First-principles data

At the DFT (LDA) level, Fe3Al2 (space group Fdd2) (remark: doubtful: it includes the strain energy of another functional's geometry) shows an enthalpy of formation of -0.18 eV per atom.
According to r2SCAN+D3(BJ), a sheet of VSnS2Se2 (space group P2/m) (2 layers) (remark: doubtful: the cells may differ in a second way, such as a distortion that only some of them made, so their differences needn't come from the stated change) has an average DOS within approximately ±0.2 eV of the Fermi level of 0.372 states/eV per atom, a spin polarization near E_F of 69.15 % and a largest on-site spin moment of 1.250 Bohr magnetons.
According to optB88-vdW, the (10-10) surface of Mg3Y3Au2Ga (space group P-62m) (13.1 Å film) (remark: doubtful: it includes the strain energy of another functional's geometry) has a surface energy of 1.36 J/m².
According to DFT-r2SCAN, the point defect Ta_Sn in rock-salt SnSe (1 out of 16) has a unit-cell parameter a of 5.989 Å, an average nearest-neighbor distance at the 6-coordinate dopant site of 2.708 Å and a per-atom volume change ΔV/V_0 of -1.623 %.
According to DFT-PBEsol, the (100) GaFe₅ surface (space group No. 65) (5.9 Å thin film) has a calculated bandgap energy of 0.00 eV.
According to GAM, P substituting for Se (site 1 of 7) in TaMo3Se7Te (space group P1) (1 in 14) (remark: doubtful: it includes the strain energy of another functional's geometry) has a substitutional energy of 1.03 eV.
According to DFT-r2SCAN, a (110) film of NiCu4 (about 8 Å thick ({210} on the underlying cubic axes), with Co for the outermost Cu) has a work function Φ of 4.25 eV.
According to MS0, Nb substituting for U (10-fold site) in U3Al2Si3 (space group I4cm) (1 in 12) (remark: doubtful: the result may owe much to the strain of another method's geometry) has a spin polarization near E_F of 13.78 %, a total magnetic moment per cell of 3.725 Bohr magnetons and a largest on-site spin moment of 1.726 Bohr magnetons.
At the DFT (LDA) level, the (010) Ga₆Ag₅Mg surface (space group No. 12) (13.2 Å thin film) shows an average DOS within approximately ±0.2 eV of the Fermi level of 0.373 states/eV per atom.
At the DFT-r2SCAN level, the point defect Y_La in AuLaSi (space group No. 187) (1 out of 8) shows a unit-cell parameter a of 4.323 Å, a c-axis lattice parameter of 4.280 Å, an average nearest-neighbor distance at the 12-coordinate dopant site of 3.250 Å and a per-atom volume change ΔV/V_0 of -1.303 %.
According to PBEsol+SOC, GdS₂ (space group No. 14) has a net magnetization of 2.32 μ_B/atom.
According to DFT-r2SCAN, the point defect Nb_Sn in SnTi₃ (space group No. 221) (1 out of 8) has a substitutional energy of 1.25 eV.
According to CAM-B3LYP, InZnAsSe (space group No. 160) has a calculated bandgap energy of 3.38 eV.
According to DFT (LDA), ordered Cs₀.₅Rb₀.₅CaH₃ (space group No. 225) has an aggregate compressional wave velocity V_P of 4.491 km s⁻¹, a polycrystalline transverse sound velocity of 2.771 km s⁻¹ and a Debye temperature Θ_D from the average sound velocity of 350.5 K.
At the r2SCAN+D3(BJ) level, the point defect Sb_Te (next to 4 Cd) in Cd₃Mg₃Se₄Te₂ (space group No. 156) (1 out of 8) (remark: doubtful: the moment doesn't fit the electron count, so bands are partly filled on this k-mesh) shows a total magnetic moment per cell of 0.561 Bohr magnetons and a largest on-site spin moment of 0.170 Bohr magnetons.
According to DFT (LDA), the (112̄0) Cu₂NiCo surface (space group No. 160) (5.0 Å thin film) has a net magnetization of 0.58 μ_B/atom.
At the DFT-PBEsol level, the (100) Mn₂YbGe₂ surface (space group No. 139) (7.8 Å thin film) shows a work function Φ of 4.07 eV.
According to DFT-r2SCAN, the neutral point defect Va_Co (next to 6 Co, 2 Ru and 4 Ta) in Co₃Ru₃Ta₂ (space group No. 99) (32-atom simulation cell, with respect to the elemental phases) has a defect formation energy of 2.02 eV.
According to DFT-r2SCAN, the (010) surface of Hf2ZrCoCu2Al3 (space group Amm2) (11.1 Å film) has a work function Φ of 3.53 eV.
According to DFT-r2SCAN, Ni₂PdCo₃ (space group No. 156) has an average DOS within approximately ±0.2 eV of the Fermi level of 0.918 states/eV per atom, a spin polarization near E_F of -67.44 % and a largest on-site spin moment of 2.057 Bohr magnetons.
At the MS-PBEl level, the point defect Pt_Ti in TiInTl₂Cl₆ (space group No. 148) (1 out of 4) shows a largest on-site spin moment of 0.886 Bohr magnetons.
According to DFT-PBEsol, ordered Sc₂Al₀.₅In₀.₅Si₂ (space group No. 83) has a B_0 of 103 GPa.
At the mBEEF level, In6PAs3Sb2 (space group P-4m2) shows a calculated ε(lowest unoccupied) − ε(highest occupied) of 0.000 eV.
According to HISS+SOC, the (010) AlBiTe₃ surface (space group No. 11) (12.4 Å thin film) has a conduction band minimum below the vacuum level of 4.54 eV.
At the mBEEF level, the point defect Li_Ni in epsilon-FeSi-type NiSi (1 out of 16) (remark: doubtful: it includes the strain energy of another functional's geometry) shows a substitutional energy of 1.20 eV.
According to DFT-HSE06, CdAgCuGeS₂Se₂ (space group No. 5) has a D_calc of 5.177 g/cm3, a mean nearest-neighbour distance of 2.367 Å, an average distance from Cu to its 4 nearest neighbors of 2.386 Å and an average distance from Ag to its 4 nearest neighbors of 2.590 Å.
According to DFT-HSE06, the (010) Sr₂SiO₄ surface (space group No. 70) (10.2 Å thin film) has a conduction band minimum below the vacuum level of 1.89 eV.
At the HISS level, the point defect In_Bi in BiGaSr₄ (space group No. 15) (1 out of 4) shows an average DOS within approximately ±0.4 eV of the Fermi level of 0.502 states/eV per atom.
At the DFT-r2SCAN level, a neutral Al vacancy in InGa2AlAs4 (space group Pm) (32-atom cell, from the pure elements) shows a defect formation energy of 3.96 eV.
At the HSE06+D3(BJ) level, a neutral Hf vacancy in HfSnS4 (space group P-3m1) (36-atom cell) shows a calculated widest band gap in the vicinity of the Fermi level of 1.696 eV and a calculated ε(lowest unoccupied) − ε(highest occupied) of 1.696 eV.
According to rev-vdW-DF2, a 2D sheet of ordered WSSe₀.₅Te₀.₅ (space group No. 8) (1 ML) (remark: doubtful) has a conduction band minimum below the vacuum level of 4.17 eV.
At the DFT-HSE06 level, Rb3K2AuBi2 (space group R-3m) shows a unit-cell parameter a of 6.197 Å and a c-axis lattice parameter of 29.84 Å.